We ran GGA-PBEsol on Ba₂Pd₃Ga (Pmm2, orthorhombic) and found that its formation energy is -0.5 eV atom⁻¹.
We ran GGA-PBEsol on fergusonite LuNbO4 (C2/c) (+2% biaxial strain in the (001) plane) (remark: without LO-TO splitting) and found that its maximum zone-center phonon frequency (no LO-TO splitting) is 787 cm-1.
We ran SevenNet-l3i5 (machine-learned potential) on YAuInAl₄ (P4/mmm, tetragonal) and found that its Hill shear modulus is 21.70 GPa, its Hill-averaged Young's modulus is 59.62 GPa, its elastic tensor component C11 is 121.1 GPa, its elastic tensor component C12 is 58.65 GPa, its elastic tensor component C13 is 62.33 GPa and its elastic tensor component C33 is 100.4 GPa.
We ran HSE on AgGaTe2 (I-42d) (-2.25% uniaxial strain along [110]) and found that its a-axis lattice constant is 6.308 Å, its unit-cell parameter c is 12.31 Å, its crystal density is 5.867 g/cc, its mean nearest-neighbour (NN) spacing is 2.671 Å, its shortest bond length from Te to its first coordination sphere is 2.634 Å and its longest Te bond length in the first coordination shell is 2.790 Å. Experimentally, unstrained AgGaTe2 (chalcopyrite, I-42d) has a = 6.301, c = 11.96 Å (298 K) and a density of 6.08 g/cm³ (298 K).
When Ca₂RhAgN (P4/mmm, tetragonal) is calculated with r²SCAN, the intrinsic resistivity at 300 K is 8 μΩ cm.
We ran rSCAN on Rh₂CuAl₃ (P3̄m1, trigonal) and found that its cell volume per atom is 13 A^3/atom.
When NbAuLi (Cmme, orthorhombic) (at 3 GPa) is calculated with HISS, the calculated electronic band gap is 0.0 eV.
When ordered VS₁.₅Te₀.₅ (P3m1, trigonal) (cell parameters taken from Ge₂S₃Te) is calculated with r2SCAN+rVV10, the mean nearest-neighbour (NN) spacing is 2.444 Å and the d_avg (V site to first-shell neighbours) is 2.383 Å.